We ran DFT-HSE06 on a neutral C-on-Si antisite (site 2 of 3) in Hf2WSi3C6 [P3m1] (36-atom cell, from the pure elements) (remark: doubtful: it includes the strain energy of another functional's geometry) and found that its formation energy E<sub>f</sub> is 5.21 eV.
When Cu<sub>Sn</sub><sup>0</sup> in cubic SnCu<sub>7</sub> [#225] (Sn-rich case, periodic cell with 32 atoms) is calculated with DFT-HSE06 (remark: doubtful: it includes the strain energy of another functional's geometry), the formation energy E<sub>f</sub> is -0.09 eV.
When v<sub>Ba</sub><sup>0</sup> in hexagonal SnCuBa [#194] (24-site supercell, all Δμ = 0 relative to the elemental phases) is calculated with DFT-PBEsol, the formation energy E<sub>f</sub> is 3.49 eV.
We ran DFT (LDA) on a neutral K vacancy (site 2 of 2) in K2NaInBr4 [P2/m] (32-atom cell, from the pure elements) (remark: doubtful: it includes the strain energy of another functional's geometry) and found that its formation energy E<sub>f</sub> is 3.76 eV.
We ran r2SCAN+D4 on a neutral O vacancy (site 8 of 12) in CdGa5Al5O16 [Cm] (27-atom cell, from the pure elements) and found that its formation energy E<sub>f</sub> is 5.58 eV.
When Se<sub>S</sub><sup>0</sup> (next to 1 Hg and 3 Zn) in monoclinic ordered Hg<sub>0.5</sub>Zn<sub>0.5</sub>S<sub>0.5</sub>Se<sub>0.5</sub> [#6] (32-site supercell, all Δμ = 0 relative to the elemental phases) is calculated with DFT-r2SCAN, the formation energy E<sub>f</sub> is 0.09 eV.
When Ni<sub>Ge</sub><sup>0</sup> (10-fold site) in hexagonal Ni<sub>7</sub>Ge<sub>4</sub> [#187] (Ni-rich case, periodic cell with 33 atoms) is calculated with DFT-r2SCAN, the formation energy E<sub>f</sub> is -0.35 eV.
When Ga<sub>Ta</sub><sup>0</sup> in tetragonal Ga<sub>2</sub>MnTa [#123] (32-site supercell, all Δμ = 0 relative to the elemental phases) is calculated with DFT-r2SCAN, the formation energy E<sub>f</sub> is 0.98 eV.
We ran vdW-DF2 on a neutral Sn-on-Ca antisite in Ca3CoIn3Sn2 [P-62m] (27-atom cell, from the pure elements) (remark: doubtful: it includes the strain energy of another functional's geometry) and found that its formation energy E<sub>f</sub> is 1.70 eV.
We ran SevenNet-l3i5 (machine-learned potential) on a neutral Pt interstitial in Y3PtAl3Ge2 [P-62m] (27-atom cell, from the pure elements) and found that its formation energy E<sub>f</sub> is 1.07 eV.
We ran DFT-r2SCAN on v<sub>In</sub><sup>0</sup> in monoclinic GaInBP<sub>3</sub> [#8] (36-site supercell, all Δμ = 0 relative to the elemental phases) and found that its formation energy E<sub>f</sub> is 3.15 eV.
We ran DFT-PBEsol on v<sub>Rb</sub><sup>0</sup> in monoclinic AgRb<sub>2</sub>Cl<sub>7</sub> [#12] (40-site supercell, all Δμ = 0 relative to the elemental phases) and found that its formation energy E<sub>f</sub> is 5.13 eV.
When v<sub>S</sub><sup>0</sup> in gunningite (H<sub>2</sub>ZnSO<sub>5</sub>) (36-site supercell, all Δμ = 0 relative to the elemental phases) is calculated with DFT-HSE06 (remark: doubtful: it includes the strain energy of another functional's geometry), the formation energy E<sub>f</sub> is 14.83 eV.
We ran DFT-PBEsol on Ge<sub>Co</sub><sup>0</sup> in tetragonal CuCoCaGe<sub>2</sub> [#119] (25-site supercell, all Δμ = 0 relative to the elemental phases) and found that its formation energy E<sub>f</sub> is 0.30 eV.
We ran DFT-PBEsol on Rb<sub>i</sub><sup>0</sup> in orthorhombic AlKRbF<sub>5</sub> [#47] (32-site supercell, all Δμ = 0 relative to the elemental phases) and found that its formation energy E<sub>f</sub> is 1.30 eV.
When v<sub>Se</sub><sup>0</sup> (site 2 of 6) in monoclinic SnPb<sub>6</sub>SSe<sub>6</sub> [#8] (42-site supercell, all Δμ = 0 relative to the elemental phases) is calculated with PET-OMat-S (machine-learned potential), the formation energy E<sub>f</sub> is 2.09 eV.